{"formula": "amorphous Ga-Zn oxide (Ga:Zn = 1:5)", "case": "hydroxyl's O at interstitial H (charge -1; with two electrons trapped on metals)", "xc": "HSE06 ΔSCF on r²SCAN geometries", "remark": "a learned potential made the glass; some sites may ionize in a larger cell; most sites include a lasting rearrangement of the glass; most sites are probably less stable than at charge +1", "O 1s binding energy shift scatter (1σ, 8 sites) [eV]": 0.55}
{"formula": "amorphous InGaZnO_x (In/Ga/Zn molar ratio 4/1/1)", "case": "O atom (of those within 4 Å) whose 1s level changes most at an O vacancy (charge +2)", "xc": "LAK ΔSCF on r²SCAN geometries", "remark": "not checked against measurements; a learned potential made the glass; some sites include a lasting rearrangement of the glass", "O 1s binding energy shift scatter (1σ, 16 sites) [eV]": 0.33}
{"formula": "non-crystalline Ga2O3", "case": "O atom (of those within 4 Å) whose 1s level changes most at an O vacancy holding one H (charge +1)", "xc": "LAK ΔSCF on r²SCAN geometries", "remark": "not checked against measurements; a learned potential made the glass; some sites include a lasting rearrangement of the glass", "O 1s binding energy shift scatter (1σ, 12 sites) [eV]": 0.53}
{"formula": "amorphous InZnO_x (In/Zn = 2/1)", "case": "O atom (of those within 4 Å) whose 1s level changes most at an O vacancy holding one H (charge -1; with two electrons trapped on metals)", "xc": "LAK ΔSCF on r²SCAN geometries", "remark": "not checked against measurements; a learned potential made the glass; most sites may ionize in a larger cell; some sites aren't minima in HSE06; most sites include a lasting rearrangement of the glass; most sites are probably less stable than at charge +1", "O 1s binding energy shift scatter (1σ, 4 sites) [eV]": 0.38}
{"formula": "amorphous In-Ga-Zn oxide (In:Ga:Zn = 2:3:1)", "case": "hydroxyl's O at interstitial H (charge +1)", "xc": "HSE06 ΔSCF on r²SCAN geometries", "remark": "a learned potential made the glass; some sites include a lasting rearrangement of the glass", "O 1s binding energy shift scatter (1σ, 8 sites) [eV]": 0.37}
{"formula": "amorphous InGaZnO4 generated with a cooling rate of 3 K/ps", "case": "O atom (of those within 4 Å) whose 1s level changes most at interstitial H (charge -1)", "xc": "r²SCAN ΔSCF", "remark": "not checked against measurements; a learned potential made the glass; most sites include a lasting rearrangement of the glass; most sites probably have a lower form", "O 1s binding energy shift scatter (1σ, 28 sites) [eV]": 0.40}
{"formula": "amorphous InGaZnO_x (In/Ga/Zn molar ratio 4/2/3)", "case": "hydroxyl's O at interstitial H (charge -1; with two electrons trapped on metals)", "xc": "r²SCAN ΔSCF", "remark": "a learned potential made the glass; most sites may ionize in a larger cell; some sites include a lasting rearrangement of the glass; most sites are probably less stable than at charge +1", "O 1s binding energy shift scatter (1σ, 23 sites) [eV]": 0.39}
{"formula": "amorphous GaZnO_x (Ga/Zn = 2/1)", "case": "hydroxyl's O at interstitial H (charge -1; with two electrons trapped on metals)", "xc": "LAK ΔSCF on r²SCAN geometries", "remark": "a learned potential made the glass; most sites include a lasting rearrangement of the glass; most sites are probably less stable than at charge +1", "O 1s binding energy shift scatter (1σ, 6 sites) [eV]": 0.50}